Computed values

Zn and Nb co-doped wurtzite GaN (25% and 12.5% of cation sites, respectively), stress-free, one quasi-random Ga30Zn12Nb6N48 cell, uniform polarization reversal through the layered hexagonal structure by PBEsol (remark: not checked against measurements) => energy barrier for polarization reversal 259.3 meV per formula unit, energy offset of the reversed-polarization state from the starting state, without dopant migration -2.8 meV per formula unit, Psp (half the switching charge along c) 128.5 μC/cm2
phosphosilicate glass (PSG) with P:Si = 1:8 (Si32P4O74 model), reaction Si-O + HF → Si-F + H-O of one molecule with one Si-O bond, at one 1.62 Å bond picked as typical, with the attacked Si bonded to 4 O, and the leaving O to 2 Si at an angle of 148° to the bond by r2SCAN+rVV10 (remark: not checked against measurements; the glass is a bond-switching model) => energy of the pre-reaction complex relative to the gas-phase molecule and the bare glass -0.36 eV
Mo(110) surface with a 1/2 ML (2×1) oxygen overlayer in threefold sites, N atom (bonded to 2 C and Sn, and to Mo of the surface; one of 2 alike) of intact adsorbed Sn(NMe2)4, coverage 0.89 per nm² by PBEsol ΔSCF on r2SCAN+rVV10 geometries (remark: not checked against measurements) => N 1s BE shift vs. N bonded to 2 C and Sn in Sn(NMe2)4(g) (WF of adsorbate-free surface added) 0.21 eV
amorphous SiO2 with 4.1 OH per nm², reaction [C4H7O2]* + HfCp(NMe2)3 → NMe2* + [C4H7O2]Hf(C5H5)(NMe2)2 (HfCp(NMe2)3 = (cyclopentadienyl)tris(dimethylamido)hafnium) at a full inhibitor layer of butanoic acid (bound by nPrCOOH + OH* → C4H7O2* + H2O; 3.4 per nm²), less one molecule per cell,, 1.45 nm² cell by r2SCAN+rVV10 (remark: not checked against measurements; one patch of a glass that a learned potential made; the by-product is still bonded; the slab has a lower form) => energy of reaction for forming the intermediate from isolated reactants (by-product not yet released) 0.10 eV
a shorted capacitor of polar (Pca21) HfO2 (001) between TaN(001) electrodes, 8 cation planes thick, rock-salt TaN strained to fit the film, abrupt single-domain model, polarization counted from cubic fluorite by r2SCAN+rVV10 (remark: this method missed its lab check; the electrode is strained by up to 6.4%; an electrode reconstructed; includes any change in the interface's bonding) => change in electron Schottky barrier height on polarization reversal (P away from minus toward the electrode) 0.74 eV, n-type SBH difference between polarization states (away from minus toward the electrode, scaled to large film thickness) 0.88 eV, effective interfacial screening length 0.071 Å
hydrogen interstitial defect in a-Ga-Zn-O, Ga/Zn = 1/1, 162-atom sample no. 3, Fermi level at the conduction band minimum, against ½H2 by DD-PBE0 (remark: a learned potential made the glass; the activation energy is too high, to judge by measurements; the highest saddle's energy is only estimated) => ΔEf(min) + ΔEm(long-range) for charge state +1 1.44 eV
GaAs, Bi_As center, neutral, 1e20 defects/cm³ by HSE06 (partly with r2SCAN force constants) + T-matrix and Boltzmann transport (remark: the same calculation in r2SCAN missed its lab check) => average phonon-defect scattering rate at 0.5 THz due to the mass difference only 0.041 ns⁻¹, average phonon-defect scattering rate at 1 THz due to the mass difference only 1.0 ns⁻¹, average phonon-defect scattering rate at 1.5 THz due to the mass difference only 15 ns⁻¹, average phonon-defect scattering rate at 2 THz due to the mass difference only 62 ns⁻¹, average phonon-defect scattering rate at 3 THz due to the mass difference only 18 ns⁻¹, average phonon-defect scattering rate at 4 THz due to the mass difference only 15 ns⁻¹
Si(111) terminated with one H per outermost Si atom, etch step (*Si)SiF3 + HF(g) + HF(g) → *SiH + HF(g) + SiF4(g) (HF breaking the last Si-Si back bond, with a second HF as the proton's relay; once the site has reacted with 2 HF), 1.15 nm² cell by transition-state theory on ωB97M-V//r2SCAN+rVV10 (remark: r2SCAN+rVV10 missed its lab check on barriers) => common logarithm of the elementary-step rate constant in s⁻¹ at 25 °C, referenced to the adsorbed state -17.6, common logarithm of the elementary-step rate constant in s⁻¹ at 250 °C, referenced to the adsorbed state -5.0, common logarithm of the elementary-step rate constant in s⁻¹ at 600 °C, referenced to the adsorbed state 1.8
gaseous [Mg(NMe2)2]2 by PBE0-D3(BJ) => shortest centre–ligand Mg–N bond length 1.905 Å, maximum Mg-N distance between the central atom and its ligands 2.073 Å, IAO partial charge of the central Mg atom 1.58 e, central-atom Mg charge from Bader charge analysis 1.69 e, central atom–central atom distance 2.863 Å
gas-phase reaction [Sr(acac)2]2 → 2 Sr(acac)2, acac: acetylacetonato by a collision-limit estimate on ωB97M-V//PBE0-D3(BJ) (remark: not checked against measurements) => maximum possible log10 k∞ at 200 °C, k∞ in s⁻¹ -0.4, maximum possible log10 k∞ at 300 °C, k∞ in s⁻¹ 3.0, maximum possible log10 k∞ at 400 °C, k∞ in s⁻¹ 5.4
SrPtAs (P6_3/mmc, hexagonal), r2SCAN structure by PBEsol => a-axis ρ₀λ figure of merit in the constant-mean-free-path approximation 10.6 ×10⁻¹⁶ Ω m², ρ₀λ product along c (constant mean free path approximation) 72.3 ×10⁻¹⁶ Ω m², resistivity times electron mean free path (same λ for all states, from the directional mean of the conductivity) 14.9 ×10⁻¹⁶ Ω m²
amorphous Ni50Zr50, without spin by RPBE on rescaled r2SCAN cells (remark: not checked against measurements; a learned potential made the glass) => ρ 7.22 g/cm^3
short-circuited TiN(111)/Hf0.5Zr0.5O2(001)/TiN(111) capacitor with a polar Pca2_1 film and Ti-terminated electrodes, 8 cation planes thick, ordered alloy, rock-salt TiN strained to fit the film, abrupt single-domain model, polarization counted from cubic fluorite, with 1/2 F added for each outermost cation at its top interface by r2SCAN+rVV10 (remark: not checked against measurements; sensitive to spin; such voltages were far off in lab checks, mostly with the wrong sign) => built-in bias Vbi (TE minus BE electron barrier, D = 0) -0.09 V
elementary step Ru(cyclo[C(CH2CH3)CCHCHCH])(ads) → Ru(ads) + cyclo[C(CH2CH3)CCHCHCH](ads) on the Ru(10-15) surface by r2SCAN+rVV10//rev-vdW-DF2 (remark: the same calculation in rev-vdW-DF2 missed its lab check; no saddle, and the path may rise further) => maximum energy along the proposed reaction path, relative to the adsorbed reactant 0.88 eV
amorphous In-Ga-Zn-O (In:Ga:Zn = 10:1:1), O atom (bonded to 3 In; 3.55 Å from the defect) at interstitial H (charge -1; as H on metal; nearest metals In at 2.0 Å, In at 2.0 Å, In at 2.5 Å, In at 3.0 Å and Zn at 3.1 Å) by r2SCAN (remark: not checked against measurements; a learned potential made the glass; usually not the lowest form at this charge; without the cell's charged background, about 0.2 eV higher per unit of positive charge; with the core hole its sign may differ) => initial-state O 1s binding energy relative to the average for oxygen in the defect-free film -0.49 eV, initial-state oxygen 1s core-electron binding energy minus that of the same atom without the defect -0.26 eV
Re on W's site beside an adatom of H in free-standing monolayer 2H-WSe2 by r2SCAN+rVV10 (remark: the same atoms are lower as another defect; a lower bound, as the guest's own compounds aren't counted; not checked against measurements) => formation energy of the uncharged defect under tungsten-rich conditions, with rhenium from hexagonal close-packed rhenium and hydrogen from H2 gas 2.56 eV, formation energy of the uncharged defect under selenium-rich conditions, with rhenium from hexagonal close-packed rhenium and hydrogen from H2 gas 0.94 eV